First-principles data

Ge1 Mo1 Si1(110) surface (I4mm), 9.2-Å-thick slab by DFT-PBEsol => density of states within about 0.2 eV of the Fermi energy 0.549 states/eV per atom
In3GaP4 (R3m), neutral In vacancy (site 2 of 3), 32-atom cell, from the pure elements by PBEsol+D3 (remark: doubtful: it includes the strain energy of another functional's geometry) => defect formation energy 4.0 eV
Ge1 Si5 (P3m1) by r2SCAN+rVV10 => volume per atom 20 Å^3/atom
Ge1 Si2 Sn1 (P3m1) by DFT-PBEsol => volume per atom 24 Å^3/atom
Ba3 Nb2 O9 Sr1 (P3̄m1), K_{Ba} (12-fold site), on 1 of 6 sublattice sites by WC (remark: doubtful: it includes the strain energy of another functional's geometry) => substitution energy 4.5 eV
Hg3 S2 Se1 (C2), Bi_{S}, on 1 of 8 sublattice sites by PBE+D3(BJ) (remark: doubtful) => b-axis length 4.199 Å, length of lattice vector c 9.665 Å, volumetric strain based on volume per atom 2.629 %
B4 MgO, Oᵢ⁰, periodic cell with 36 atoms by DFT-HSE06 => calculated widest band gap in the vicinity of the Fermi level 4.967 eV, calculated energy separation between the highest filled and lowest empty states 4.967 eV [measured: undoped MgO (Fm-3m): band gap 7.8 eV (direct)]
TiNb4AlC2 (P-6m2), Cd substituting for Al, 1 in 4 by DFT-PBEsol (remark: doubtful: the cells may differ in a second way, such as a distortion that only some of them made, so their differences needn't come from the stated change) => substitution energy 1.1 eV
Ge1 Hf1 O4 (Cmmm), V_{Hf}⁰, (010) biaxial strain ε = -0.8% (indexed on the ordered crystal's axes), 24 atoms per cell by DFT-PBEsol (remark: doubtful: the moment doesn't fit the electron count, so bands are partly filled on this k-mesh) => total spin moment ms of the cell 3.54 μ_B, maximum local spin moment 0.467 μ_B
CdSb-type ZnSb(010) surface, 11.5-Å-thick slab by WC (remark: doubtful: it includes the strain energy of another functional's geometry) => γ_surf 0.5 J m-2
W3Ge2Si4 (Fmm2), neutral Ge-on-Si antisite (next to 5 Si and 5 W), 27-atom cell by DFT-PBE => mean outward NN displacement Δr around the defect 0.024 Å, maximum host-atom displacement 0.033 Å
As4 Ge1 Mg2 Si1 (I4̄) by DFT-r2SCAN => volume per atom 24 Å^3/atom